Calculated properties

r2SCAN+rVV10 run on YSiTe3 (No. 148) finished: theoretical density = 5.01 g/cc, ΔE vs. competing phases = 6 meV/atom, E_coh = 4.24 eV atom⁻¹